Calculated properties

crystal & symmetry & functional & hole effective mass mh* harmonically averaged over directions [m0] \\
\hline
BeMg3Se4 & I-42m & PBEsol+D3(BJ) & 0.465 \\